DFT results

When Al4GeSiAs4 (space group R3m, No. 160) (temperature: 300) is calculated with HSE06 hybrid DFT, the highest principal lattice thermal conductivity at 300 K from the Peierls–Boltzmann equation with the HSE06 hybrid functional is 82.36 W/(m·K), the mean phonon thermal conductivity κ_ph at 300 K for isotopically pure material (Boltzmann transport, HSE06) is 79.26 W/(m·K), the HSE06-BTE ratio of four-phonon to total scattering for heat-conducting modes at T = 300 K is 16.5 %, the mean free path above which phonons carry half of the heat at 300 K (Boltzmann transport, HSE06) is 362.5 nm, the a-axis lattice thermal conductivity at 300 K (BTE, HSE06) is 82.36 W/(m·K) and the lattice thermal conductivity along the b axis at 300 K from the Boltzmann transport equation with HSE06 is 82.36 W/(m·K).
When KFeOS (space group Cmcm) (temperature: 300) is calculated with HSE06 hybrid DFT (remark: without scattering by spins), the highest principal lattice thermal conductivity at 300 K from the Peierls–Boltzmann equation with the HSE06 hybrid functional is 5.53 W/(m·K), the mean phonon thermal conductivity κ_ph at 300 K for isotopically pure material (Boltzmann transport, HSE06) is 3.00 W/(m·K), the a-axis lattice thermal conductivity at 300 K (BTE, HSE06) is 2.48 W/(m·K), the lattice thermal conductivity along the b axis at 300 K from the Boltzmann transport equation with HSE06 is 0.94 W/(m·K) and the κ_L,c (300 K, BTE, HSE06) is 5.53 W/(m·K).
We ran HSE06 hybrid DFT on Li2BaW2O8 (space group C2/c, No. 15) (temperature: 300) and found that its highest principal lattice thermal conductivity at 300 K from the Peierls–Boltzmann equation with the HSE06 hybrid functional is 2.01 W/(m·K), its mean phonon thermal conductivity κ_ph at 300 K for isotopically pure material (Boltzmann transport, HSE06) is 1.59 W/(m·K), its HSE06-BTE ratio of four-phonon to total scattering for heat-conducting modes at T = 300 K is 14.1 %, its mean free path above which phonons carry half of the heat at 300 K (Boltzmann transport, HSE06) is 26.8 nm, its a-axis lattice thermal conductivity at 300 K (BTE, HSE06) is 1.38 W/(m·K) and its lattice thermal conductivity along the b axis at 300 K from the Boltzmann transport equation with HSE06 is 1.39 W/(m·K).
When ZnO (space group F-43m) (temperature: 300) is calculated with HSE06 hybrid DFT, the highest principal lattice thermal conductivity at 300 K from the Peierls–Boltzmann equation with the HSE06 hybrid functional is 59.47 W/(m·K), the mean phonon thermal conductivity κ_ph at 300 K for isotopically pure material (Boltzmann transport, HSE06) is 66.68 W/(m·K), the HSE06-BTE ratio of four-phonon to total scattering for heat-conducting modes at T = 300 K is 11.8 %, the mean free path above which phonons carry half of the heat at 300 K (Boltzmann transport, HSE06) is 148.0 nm, the a-axis lattice thermal conductivity at 300 K (BTE, HSE06) is 59.47 W/(m·K) and the lattice thermal conductivity along the b axis at 300 K from the Boltzmann transport equation with HSE06 is 59.47 W/(m·K). Experiment gives ZnO (wurtzite, P63mc) a thermal conductivity of 60 W/(m K) (in the basal plane).
We ran HSE06 hybrid DFT on LuCu6Ta7O22 (space group C2, No. 5) (temperature: 300) and found that its highest principal lattice thermal conductivity at 300 K from the Peierls–Boltzmann equation with the HSE06 hybrid functional is 1.38 W/(m·K), its mean phonon thermal conductivity κ_ph at 300 K for isotopically pure material (Boltzmann transport, HSE06) is 1.27 W/(m·K), its HSE06-BTE ratio of four-phonon to total scattering for heat-conducting modes at T = 300 K is 14.9 %, its mean free path above which phonons carry half of the heat at 300 K (Boltzmann transport, HSE06) is 2.3 nm, its a-axis lattice thermal conductivity at 300 K (BTE, HSE06) is 1.15 W/(m·K) and its lattice thermal conductivity along the b axis at 300 K from the Boltzmann transport equation with HSE06 is 1.38 W/(m·K).
When YGeAsO6 (space group P312, No. 149) (temperature: 300) is calculated with HSE06 hybrid DFT, the highest principal lattice thermal conductivity at 300 K from the Peierls–Boltzmann equation with the HSE06 hybrid functional is 16.58 W/(m·K), the mean phonon thermal conductivity κ_ph at 300 K for isotopically pure material (Boltzmann transport, HSE06) is 15.19 W/(m·K), the HSE06-BTE ratio of four-phonon to total scattering for heat-conducting modes at T = 300 K is 2.8 %, the mean free path above which phonons carry half of the heat at 300 K (Boltzmann transport, HSE06) is 43.3 nm, the a-axis lattice thermal conductivity at 300 K (BTE, HSE06) is 16.58 W/(m·K) and the lattice thermal conductivity along the b axis at 300 K from the Boltzmann transport equation with HSE06 is 16.58 W/(m·K).
We ran HSE06 hybrid DFT on ScAlO3 (space group C2/m) (temperature: 300, grain: 20) and found that its highest principal lattice thermal conductivity at 300 K from the Peierls–Boltzmann equation with the HSE06 hybrid functional is 37.07 W/(m·K), its mean phonon thermal conductivity κ_ph at 300 K for isotopically pure material (Boltzmann transport, HSE06) is 25.93 W/(m·K), its HSE06-BTE ratio of four-phonon to total scattering for heat-conducting modes at T = 300 K is 3.2 %, its mean free path above which phonons carry half of the heat at 300 K (Boltzmann transport, HSE06) is 65.6 nm, its a-axis lattice thermal conductivity at 300 K (BTE, HSE06) is 17.04 W/(m·K) and its lattice thermal conductivity along the b axis at 300 K from the Boltzmann transport equation with HSE06 is 37.07 W/(m·K).
When CaCuPt2O6 (space group Cmmm, No. 65) (temperature: 300) is calculated with HSE06 hybrid DFT (remark: without scattering by spins), the highest principal lattice thermal conductivity at 300 K from the Peierls–Boltzmann equation with the HSE06 hybrid functional is 70.06 W/(m·K), the mean phonon thermal conductivity κ_ph at 300 K for isotopically pure material (Boltzmann transport, HSE06) is 46.58 W/(m·K), the a-axis lattice thermal conductivity at 300 K (BTE, HSE06) is 37.87 W/(m·K), the lattice thermal conductivity along the b axis at 300 K from the Boltzmann transport equation with HSE06 is 28.94 W/(m·K) and the κ_L,c (300 K, BTE, HSE06) is 70.06 W/(m·K).
When Be2GeS4 (space group P-42m) (temperature: 300, grain: 20) is calculated with HSE06 hybrid DFT, the highest principal lattice thermal conductivity at 300 K from the Peierls–Boltzmann equation with the HSE06 hybrid functional is 31.53 W/(m·K), the mean phonon thermal conductivity κ_ph at 300 K for isotopically pure material (Boltzmann transport, HSE06) is 29.93 W/(m·K), the HSE06-BTE ratio of four-phonon to total scattering for heat-conducting modes at T = 300 K is 3.0 %, the mean free path above which phonons carry half of the heat at 300 K (Boltzmann transport, HSE06) is 115.1 nm, the a-axis lattice thermal conductivity at 300 K (BTE, HSE06) is 25.27 W/(m·K) and the lattice thermal conductivity along the b axis at 300 K from the Boltzmann transport equation with HSE06 is 25.27 W/(m·K).
We ran HSE06 hybrid DFT on BeCo2O4 (space group P6_3mc, No. 186) and found that its highest principal lattice thermal conductivity at 300 K from the Peierls–Boltzmann equation with the HSE06 hybrid functional is 58.27 W/(m·K).
When ZnSb2O6 (space group P4_2/mnm, No. 136) (temperature: 300) is calculated with HSE06 hybrid DFT, the highest principal lattice thermal conductivity at 300 K from the Peierls–Boltzmann equation with the HSE06 hybrid functional is 20.06 W/(m·K), the mean phonon thermal conductivity κ_ph at 300 K for isotopically pure material (Boltzmann transport, HSE06) is 20.39 W/(m·K), the HSE06-BTE ratio of four-phonon to total scattering for heat-conducting modes at T = 300 K is 5.7 %, the mean free path above which phonons carry half of the heat at 300 K (Boltzmann transport, HSE06) is 72.6 nm, the a-axis lattice thermal conductivity at 300 K (BTE, HSE06) is 19.74 W/(m·K) and the lattice thermal conductivity along the b axis at 300 K from the Boltzmann transport equation with HSE06 is 19.74 W/(m·K).
When Ba2CdSe3 (space group Pnma, No. 62) (temperature: 300) is calculated with HSE06 hybrid DFT, the highest principal lattice thermal conductivity at 300 K from the Peierls–Boltzmann equation with the HSE06 hybrid functional is 1.45 W/(m·K), the mean phonon thermal conductivity κ_ph at 300 K for isotopically pure material (Boltzmann transport, HSE06) is 1.02 W/(m·K), the HSE06-BTE ratio of four-phonon to total scattering for heat-conducting modes at T = 300 K is 10.3 %, the mean free path above which phonons carry half of the heat at 300 K (Boltzmann transport, HSE06) is 14.0 nm, the a-axis lattice thermal conductivity at 300 K (BTE, HSE06) is 0.87 W/(m·K) and the lattice thermal conductivity along the b axis at 300 K from the Boltzmann transport equation with HSE06 is 1.45 W/(m·K).
We ran HSE06 hybrid DFT on ThMgAsN (space group P3m1) and found that its highest principal lattice thermal conductivity at 300 K from the Peierls–Boltzmann equation with the HSE06 hybrid functional is 11.57 W/(m·K).
When Al5Rh(BO3)6 (space group P-3, No. 147) (temperature: 300) is calculated with HSE06 hybrid DFT, the highest principal lattice thermal conductivity at 300 K from the Peierls–Boltzmann equation with the HSE06 hybrid functional is 31.01 W/(m·K), the mean phonon thermal conductivity κ_ph at 300 K for isotopically pure material (Boltzmann transport, HSE06) is 28.27 W/(m·K), the HSE06-BTE ratio of four-phonon to total scattering for heat-conducting modes at T = 300 K is 2.1 %, the mean free path above which phonons carry half of the heat at 300 K (Boltzmann transport, HSE06) is 54.5 nm, the a-axis lattice thermal conductivity at 300 K (BTE, HSE06) is 31.01 W/(m·K) and the lattice thermal conductivity along the b axis at 300 K from the Boltzmann transport equation with HSE06 is 31.01 W/(m·K).
When BeAl10O16 (space group R3m, No. 160) (temperature: 300, grain: 20) is calculated with HSE06 hybrid DFT, the highest principal lattice thermal conductivity at 300 K from the Peierls–Boltzmann equation with the HSE06 hybrid functional is 16.98 W/(m·K), the mean phonon thermal conductivity κ_ph at 300 K for isotopically pure material (Boltzmann transport, HSE06) is 16.51 W/(m·K), the HSE06-BTE ratio of four-phonon to total scattering for heat-conducting modes at T = 300 K is 3.2 %, the mean free path above which phonons carry half of the heat at 300 K (Boltzmann transport, HSE06) is 38.1 nm, the a-axis lattice thermal conductivity at 300 K (BTE, HSE06) is 16.26 W/(m·K) and the lattice thermal conductivity along the b axis at 300 K from the Boltzmann transport equation with HSE06 is 16.26 W/(m·K).
When Li2CuTaSe4 (space group P-42m) (temperature: 300) is calculated with HSE06 hybrid DFT, the highest principal lattice thermal conductivity at 300 K from the Peierls–Boltzmann equation with the HSE06 hybrid functional is 6.68 W/(m·K), the mean phonon thermal conductivity κ_ph at 300 K for isotopically pure material (Boltzmann transport, HSE06) is 3.84 W/(m·K), the HSE06-BTE ratio of four-phonon to total scattering for heat-conducting modes at T = 300 K is 28.5 %, the mean free path above which phonons carry half of the heat at 300 K (Boltzmann transport, HSE06) is 59.3 nm, the a-axis lattice thermal conductivity at 300 K (BTE, HSE06) is 2.35 W/(m·K) and the lattice thermal conductivity along the b axis at 300 K from the Boltzmann transport equation with HSE06 is 2.35 W/(m·K).